| compound | system | method | remark | electric quadrupole interaction constant C_Q(⁶⁷Zn) [MHz] | EFG asymmetry parameter η |
|---|---|---|---|---|---|
| amorphous InGaZnO4 of low density (5.24 g/cm³) | Zn atom (bonded to 4 O; 2.90 Å from the defect) at an O vacancy holding one H (charge +1; as H on metal; the missing O was bonded to 2 In and 1 Zn; nearest metals In at 2.0 Å, In at 2.1 Å, Zn at 2.2 Å, Zn at 3.1 Å and Ga at 3.2 Å) | r²SCAN | such values missed their lab check; a learned potential made the glass | 26.1 | 0.43 |